1. triclinic BrCl3F4O8Sb8 (P1): r2SCAN+rVV10 mass per unit volume 4.92 g/cc, energy above the lowest-energy combination of other phases 28 meV per atom, cohesive energy 3.85 eV atom⁻¹
2. irarsite (AsIrS) (P2_13): r2SCAN+rVV10 mass per unit volume 10.22 g/cc, energy above the lowest-energy combination of other phases 5 meV per atom, cohesive energy 5.29 eV atom⁻¹ [measured: AsIrS (pyrite type, Pa-3): density = 10.23 g/cm³ (298 K, X-ray density)]
3. rhombohedral silicon hexaboride (R-3m): DFT-PBEsol mass per unit volume 2.40 g/cc, energy above the lowest-energy combination of other phases 88 meV per atom, total density of states (TDOS) at EF 0.31 per eV per atom [measured: SiB6 (orthorhombic, Pnnm): density = 2.43 g/cm³ (300 K, pycnometric)]
4. hexagonal BiKPt (P-6m2): r2SCAN+rVV10 mass per unit volume 7.94 g/cc, energy above the lowest-energy combination of other phases 170 meV per atom, cohesive energy 3.41 eV atom⁻¹, total density of states (TDOS) at EF 0.71 per eV per atom
5. rhombohedral InScSe4Sn (R3m): vdW-DF3-opt2 mass per unit volume 5.54 g/cc, energy above the lowest-energy combination of other phases 45 meV per atom
6. W2MoReC4 (Amm2): DFT-PBEsol mass per unit volume 14.31 g/cc, energy above the lowest-energy combination of other phases 6 meV per atom, total density of states (TDOS) at EF 0.19 per eV per atom
7. tetragonal Ge2W3 (I4/mmm): DFT-PBEsol mass per unit volume 15.21 g/cc, energy above the lowest-energy combination of other phases 47 meV per atom, total density of states (TDOS) at EF 0.38 per eV per atom
8. ZrPdPt2 (Cmcm): DFT (r2SCAN) mass per unit volume 15.01 g/cc, energy above the lowest-energy combination of other phases -2 meV per atom, total density of states (TDOS) at EF 0.28 per eV per atom
9. hexagonal strontium hexaaluminate (P6_3mc): DFT (r2SCAN) mass per unit volume 4.02 g/cc, energy above the lowest-energy combination of other phases -5 meV per atom, cohesive energy 6.41 eV atom⁻¹
10. monoclinic Au3HfSc2 (P2_1/m): DFT (r2SCAN) mass per unit volume 11.99 g/cc, energy above the lowest-energy combination of other phases 11 meV per atom, cohesive energy 4.87 eV atom⁻¹, total density of states (TDOS) at EF 0.46 per eV per atom
11. monoclinic ordered Ga0.5Al0.5I2 (C2/c): DFT (r2SCAN) mass per unit volume 3.93 g/cc, cohesive energy 2.51 eV atom⁻¹
12. MgAl(BO3)(CO3) (R3): r2SCAN+rVV10 mass per unit volume 3.28 g/cc, energy above the lowest-energy combination of other phases 32 meV per atom, cohesive energy 6.27 eV atom⁻¹
13. Sr2TiSiN4 (Pca21): DFT (r2SCAN) mass per unit volume 4.43 g/cc, energy above the lowest-energy combination of other phases 92 meV per atom, cohesive energy 5.42 eV atom⁻¹
14. C8H10BN (P21): r2SCAN+D4 mass per unit volume 1.14 g/cc, energy above the lowest-energy combination of other phases 300 meV per atom
15. V6PtZn (Pm-3): DFT (r2SCAN) mass per unit volume 8.63 g/cc, energy above the lowest-energy combination of other phases 31 meV per atom, cohesive energy 4.67 eV atom⁻¹, total density of states (TDOS) at EF 0.95 per eV per atom
16. triclinic Mo7O30Sm7 (P-1): r2SCAN+U mass per unit volume 6.49 g/cc, energy above the lowest-energy combination of other phases 79 meV per atom
17. Ba2Pb2ZrO6 (R-3): DFT (r2SCAN) mass per unit volume 6.19 g/cc, energy above the lowest-energy combination of other phases 118 meV per atom, cohesive energy 5.46 eV atom⁻¹
18. rhombohedral C2NbTi (R-3m): DFT (r2SCAN) mass per unit volume 6.39 g/cc, energy above the lowest-energy combination of other phases 7 meV per atom, cohesive energy 7.43 eV atom⁻¹, total density of states (TDOS) at EF 0.30 per eV per atom
19. monoclinic NbTe3Ti (Cm): r2SCAN+rVV10 mass per unit volume 6.81 g/cc, energy above the lowest-energy combination of other phases 69 meV per atom, cohesive energy 4.49 eV atom⁻¹, total density of states (TDOS) at EF 0.26 per eV per atom
20. cubic Ag3In2O12V3 (Ia-3d): r2SCAN+U mass per unit volume 5.72 g/cc, energy above the lowest-energy combination of other phases 18 meV per atom
21. K4MgP14 (P-1): LAK mass per unit volume 1.89 g/cc, energy above the lowest-energy combination of other phases 17 meV per atom
22. monoclinic O6Sr2TaTm (P2_1/c): DFT (r2SCAN) mass per unit volume 7.47 g/cc, energy above the lowest-energy combination of other phases -57 meV per atom
23. hexagonal HgSe2W (P-6m2): r2SCAN+rVV10 mass per unit volume 9.99 g/cc, energy above the lowest-energy combination of other phases 25 meV per atom, cohesive energy 4.07 eV atom⁻¹
24. KTe2 (Pmma): r2SCAN+rVV10 mass per unit volume 4.30 g/cc, energy above the lowest-energy combination of other phases 36 meV per atom, cohesive energy 2.64 eV atom⁻¹, total density of states (TDOS) at EF 0.02 per eV per atom
25. RhH3 (Cmcm): r2SCAN+rVV10 mass per unit volume 6.08 g/cc, cohesive energy 3.09 eV atom⁻¹, total density of states (TDOS) at EF 0.184 per eV per atom
26. tetragonal CdSe4Tl2Zr (I-42m): r2SCAN+rVV10 mass per unit volume 6.92 g/cc, cohesive energy 3.75 eV atom⁻¹
27. orthorhombic GaHgInTe4 (P2_12_12_1): r2SCAN+rVV10 mass per unit volume 6.40 g/cc, energy above the lowest-energy combination of other phases 9 meV per atom, cohesive energy 2.71 eV atom⁻¹
28. tetradymite-type Sb2Te2Se (R-3m): r2SCAN+rVV10 mass per unit volume 6.15 g/cc, energy above the lowest-energy combination of other phases -11 meV per atom, cohesive energy 2.84 eV atom⁻¹
29. trigonal Er3F15INa2O3Rb5 (P3m1): r2SCAN+rVV10 mass per unit volume 4.83 g/cc, energy above the lowest-energy combination of other phases 57 meV per atom
30. cubic BeSe8Ta4 (F-43m): r2SCAN+rVV10 mass per unit volume 8.38 g/cc, energy above the lowest-energy combination of other phases 11 meV per atom, cohesive energy 5.40 eV atom⁻¹
31. Tm7S9 (R-3): DFT (r2SCAN) mass per unit volume 6.80 g/cc, energy above the lowest-energy combination of other phases 28 meV per atom, total density of states (TDOS) at EF 0.25 per eV per atom
32. orthorhombic AsCd2I (Pna2_1): r2SCAN+rVV10 mass per unit volume 5.34 g/cc, energy above the lowest-energy combination of other phases 18 meV per atom, cohesive energy 2.14 eV atom⁻¹